Computed values

1. Li<sub>2</sub>MgRuO<sub>4</sub> (P2/m, #10), neutral lithium antisite on the ruthenium site, supercell size: 32 atoms: r2SCAN calculated largest energy gap near the Fermi level 0.486 eV, calculated energy gap between occupied and unoccupied states 0.486 eV
2. MgGa<sub>6</sub>Al (P4/mmm, #123), neutral magnesium vacancy, supercell size: 32 atoms: HSE06 DOS within ~0.4 eV of E<sub>F</sub> 0.326 states/eV per atom
3. ScZr<sub>3</sub>Cu<sub>4</sub> (P4/mmm, #123), (1 1 0)-oriented surface, 9.1 Å thick film: PBEsol DOS within ~0.2 eV of E<sub>F</sub> 1.062 states/eV per atom
4. orthorhombic calcium metagermanate perovskite, hydrogen on the oxygen site (5-fold site), 4.17% H doping: PBEsol calculated largest energy gap near the Fermi level 2.410 eV, calculated energy gap between occupied and unoccupied states 0.000 eV
5. CaAg<sub>2</sub>Ge<sub>2</sub> (I4/mmm, #139), (1 0 0)-oriented surface, 4.3 Å thick film: PBEsol (remark: doubtful) DOS within ~0.2 eV of E<sub>F</sub> 0.622 states/eV per atom
6. Ge<sub>2</sub>Si (Pmm2, #25), aluminum on the silicon site (site 1 of 4), on 1 of 16 sublattice sites: SevenNet-l3i5 (machine-learned potential) ΔE<sub>sub</sub> 0.03 eV
7. ScAgZn<sub>4</sub> (P6<sub>3</sub>mc, #186): PBEsol DOS within ~0.4 eV of E<sub>F</sub> 0.511 states/eV per atom
8. NiSn (P6<sub>3</sub>/mmc, #194), (11-20)-oriented surface, 13.7 Å thick film: r2SCAN+rVV10 workfunction 4.64 eV
9. Sr3SiO (Pnma), (100) surface, 14.1 Å film: HSE06 E<sub>vac</sub> − E<sub>CBM</sub> 1.49 eV
10. Cs<sub>2</sub>AgNbS<sub>4</sub> (Fddd, #70), (0 1 0)-oriented surface, 10.6 Å thick film: LDA calculated lowest direct bandgap 1.488 eV
11. tetragonal lead titanate, vanadium on the titanium site, 25% V doping: r2SCAN (remark: doubtful: differences from other cells or methods may come from unequal k-meshes, smearings or other settings) highest spin magnetic moment among all atomic sites 0.755 μ_B
12. alpha-lanthanum metaborate, indium on the boron site (3-fold site), on 1 of 12 sublattice sites: HSE06 cell length a 10.01 Å, lattice parameter b 8.362 Å, c 6.650 Å, average of the 3 shortest interatomic distances from the doping site 1.992 Å, relative change in volume per atom 4.766 %